{"compound": "ScBi2FeO6", "space_group": "No. 146", "method": "DFT (PBE)", "remark": "doubtful", "electron effective mass [m_e]": 3.80}
{"compound": "Ga4Te3Se", "space_group": "No. 156", "system": "under uniaxial strain of +2% in the [0001] direction", "method": "r2SCAN meta-GGA", "remark": "doubtful", "electron effective mass [m_e]": 0.17}
{"compound": "beta-silicon nitride", "space_group": "No. 176", "system": "under uniaxial strain of -1.5% in the [0001] direction", "experiment": "Si3N4 (amorphous): electron mass 0.5 m_e (film, approximate value)", "method": "DFT (PBEsol)", "remark": "doubtful", "electron effective mass [m_e]": 0.70}
{"compound": "zirconium dioxide", "space_group": "No. 137", "method": "r2SCAN meta-GGA", "electron effective mass [m_e]": 0.85}
{"compound": "SrAl2SnO6", "space_group": "No. 164", "method": "DFT-LDA", "electron effective mass [m_e]": 0.36}
{"compound": "YBiCr2O6", "space_group": "No. 146", "method": "rVV10+U", "remark": "doubtful", "electron effective mass [m_e]": 1.74}
{"compound": "AlInGa4P4As2", "space_group": "Cm", "method": "r2SCAN meta-GGA", "remark": "doubtful", "electron effective mass [m_e]": 0.30}
{"compound": "calcite-type gallium borate", "method": "DFT (PBEsol)", "electron effective mass [m_e]": 0.57}